Calculated properties

When the PtSn₂/Si(111) contact is calculated with r2SCAN, the interfacial energy is 0.46 J m-2.
We ran r2SCAN on the Ru₂B₃/GaAs(110) contact and found that its interfacial energy is 1.14 J m-2.
We ran r2SCAN on the ScGe/AlAs(001) contact and found that its interfacial energy is -0.14 J m-2.
When HfRh3 on InAs(001) is calculated with r2SCAN, the interfacial energy is 0.49 J m-2.
We ran r2SCAN on the WIr/Ge(111) contact and found that its interfacial energy is 0.83 J m-2.
We ran r2SCAN on the C₄₉-TiSi₂/diamond(100) contact and found that its interfacial energy is 3.32 J m-2.
We ran r2SCAN on the Ag₃Sn/4H-SiC(0001) contact and found that its interfacial energy is 1.86 J m-2.
When the Zr/AlSb(001) contact is calculated with r2SCAN, the interfacial energy is -0.32 J m-2.
We ran r2SCAN on Al on InAs(001) and found that its interfacial energy is 0.75 J m-2.
When the Ir₂Si/Si(100) contact, with W segregation is calculated with r2SCAN, the interfacial energy is 0.08 J m-2.
We ran r2SCAN on the ScB₁₂/H-terminated diamond(111) contact and found that its interfacial energy is 1.43 J m-2.
When TaPt2 on AlGaN2(10-10) is calculated with r2SCAN, the interfacial energy is 1.57 J m-2.
When the CaSi/Si(111) contact, with Ag segregation is calculated with r2SCAN, the interfacial energy is 0.57 J m-2.
When the Ti₅Si₃/Si(100) contact, with Ge segregation is calculated with r2SCAN, the interfacial energy is 0.94 J m-2.
When TiSi2 on Si(111), with segregated In is calculated with r2SCAN, the interfacial energy is 1.37 J m-2.
We ran r2SCAN on the VPt₂/β-Ga₂O₃(010) contact and found that its interfacial energy is 0.88 J m-2.